Calculated properties

Compound & Symmetry & Case & Method & Result \\
\hline
tetragonal MgCdSe$_{2}$ & P-4m2, #115 & - & G0W0 from r²SCAN & calculated band gap by G0W0 3.08 eV \\
cubic NaSr$_{3}$O$_{3}$F & I-43m, #217 & (100) facet, alternative termination & PBEsol & surface energy 0.52 J/m² \\
trigonal Ni$_{3}$Ge$_{5}$Si & P3m1, #156 & - & r2SCAN & energy of formation -0.14 eV per atom \\
orthorhombic Mn$_{2}$Ni$_{3}$Ga & Immm, #71 & - & r2SCAN & largest atomic moment 3.76 μB; magnetisation 1.53 T; size of the spin polarisation at Fermi level 51 %; lead of parallel spins over the best other order 23.3 meV per magnetic atom \\
β-lithium nitride & P6$_{3}$/mmc, #194 & - & r2SCAN & calculated least direct gap 2.77 eV \\
AgAuAl2O4 & R-3m & - & r2SCAN & net moment 0.00 μB per atom \\
Bi₂BeTaVO₉ (010) surface & #8 & - & r²SCAN+rVV10 & semilocal ionisation energy 9.44 eV; semilocal electron affinity 7.90 eV \\
monoclinic Cs$_{4}$MgS$_{3}$ & P2$_{1}$, #4 & - & HSE06 & calculated band gap 3.36 eV \\